* protonolysis reaction RhF₆ + CH₃CH(CH₃)OH → Rh(CH₃CH(CH₃)O)F₅ + HF in the gas phase: ωB97M-V//ωB97X-D3(BJ) (remark: this method missed its lab check on activation energies) enthalpic barrier on the quartet potential energy surface at 298 K with respect to infinitely separated reactants -64.7 kJ mol⁻¹
* gas-phase formation of WOClF₃ and SiF(CH₃)₃ from WOF₄ and SiCl(CH₃)₃ via ligand exchange: ωB97M-V//ωB97X-D3(BJ) (remark: not checked against measurements) activation enthalpy ΔH‡ at 298 K for the singlet pathway from isolated reactants 51.8 kJ mol⁻¹
* gas-phase abstraction from Zn(CH₃)₂ by atomic chlorine to form Zn(CH₂)(CH₃) and HCl: CCSD(T)//ωB97X-D3(BJ) (remark: the same calculation in ωB97M-V missed its lab check on activation energies; the saddle lies below the separated products; its basis overbinds saddles with such heavy atoms, so the barrier is probably too low) enthalpy of the doublet transition state relative to the separated reactants at 298 K -15.9 kJ mol⁻¹
* the gas-phase ligand exchange ReCl5 + SiH(CH3)3 → ReHCl4 + SiCl(CH3)3: PW6B95-D3(BJ)//ωB97X-D3(BJ) (remark: not checked against measurements; strong spin-orbit coupling is left out) enthalpic barrier at 298 K from infinitely separated reactants along the triplet reaction path 9.6 kJ mol⁻¹
* gas-phase reaction SiH₃N(CH₃)₂ + CH₃C(O)OH → SiH₃OC(CH₃)(O) + HN(CH₃)₂: PBE0-D3(BJ)//ωB97X-D3(BJ) (remark: the same calculation in ωB97M-V missed its lab check on activation energies; the saddle lies below the separated products) activation enthalpy ΔH‡ at 298 K for the singlet pathway from isolated reactants -32.0 kJ mol⁻¹
* the gas-phase silylation SiBr4 + Si2Cl6 → SiBr3SiCl3 + SiBrCl3: PBE0-D3(BJ)//ωB97X-D3(BJ) (remark: not checked against measurements) activation enthalpy ΔH‡ at 298 K for the singlet pathway from isolated reactants 305.8 kJ mol⁻¹
* gas-phase formation of TaClI₄ and SiCl₃I from TaI₅ and SiCl₄ via ligand exchange: PW6B95-D3(BJ)//ωB97X-D3(BJ) (remark: not checked against measurements) activation enthalpy ΔH‡ at 298 K for the singlet pathway from isolated reactants 77.0 kJ mol⁻¹
* gas-phase reaction NbCl₅ + HBr → NbBrCl₄ + HCl: PW6B95-D3(BJ)//ωB97X-D3(BJ) (remark: the same calculation in ωB97M-V missed its lab check on activation energies) activation enthalpy ΔH‡ at 298 K for the singlet pathway from isolated reactants 15.0 kJ mol⁻¹
* MoO₂F₂ + Si₂Cl₆ → MoO₂(SiCl₃)F + SiCl₃F (silylation, gas phase): PBE0-D3(BJ)//ωB97X-D3(BJ) (remark: not checked against measurements) activation enthalpy ΔH‡ at 298 K for the singlet pathway from isolated reactants 187.6 kJ mol⁻¹
* gas-phase reaction HfCp2Cl2 + cyclo[CH2SiH2CH2SiH2] → Hf(CH2SiH2CH2SiH2(cyclo[CHCHCHCHCH]))CpCl2, second reactant: a molecular model of a carbosilane ring of two Si; surface modeled: a low-k organosilicate: ωB97M-V//ωB97X-D3(BJ) (remark: not checked against measurements; another of the model's groups binds in the highest saddle, which may lie too low) activation enthalpy ΔH‡ at 298 K for the singlet pathway from isolated reactants 205.2 kJ mol⁻¹
* gas-phase abstraction Rh(EtCp)(CO)2 + H → Rh(cyclo[C(CHCH3)CHCHCHCH])(CO)2 + H2: PW6B95-D3(BJ)//ωB97X-D3(BJ) (remark: the same calculation in ωB97M-V missed its lab check on activation energies) enthalpy of the doublet transition state relative to the separated reactants at 298 K 11.9 kJ mol⁻¹
* the gas-phase protolysis Pt(NH2)F5 + NH3 → Pt(NH2)2F4 + HF: PBE0-D3(BJ)//ωB97X-D3(BJ) (remark: the same calculation in ωB97M-V missed its lab check on activation energies; strong spin-orbit coupling is left out) enthalpic barrier at 298 K from infinitely separated reactants along the triplet reaction path 8.4 kJ mol⁻¹